Computed values

DD-r2SCANH predicts that SrHfV2O8 (P-3m1) has a calculated band gap of 5.91 eV.
HSE06+D3(BJ) gives Nb₂CP₂ (C2/m) (remark: without LO-TO splitting) a highest zone-center phonon frequency of 680 cm⁻¹.
r²SCAN predicts that GaAg₂BSSe₃ (P1) (+2% (001) biaxial strain) has a lowest optical phonon at the zone centre (negative if imaginary) of 31.46 cm⁻¹, a mean electronic relative permittivity of 7.613 and a long-wavelength refractive index (mean over directions) of 2.759.
AM05 gives AlMo₂ (P6₃/mmc) a density of states within about 0.2 eV of the Fermi level of 0.841 states/eV per atom.
r²SCAN gives Tl₂TeSeO₆F₂ (Pm) a volume of 16.7 Å³ per atom.
GGA-PBEsol gives GaRbF₄ (P4/mmm) a bulk modulus of 60 GPa.
r²SCAN predicts that YPb2SbO6 (C2/m) (+3% shear strain between [001] and [010]) has a lowest optical phonon at the zone centre (negative if imaginary) of -45.88 cm⁻¹.
HISS predicts that In₂YCsBr₃Cl₃ (P1) has a bulk modulus of 6 GPa.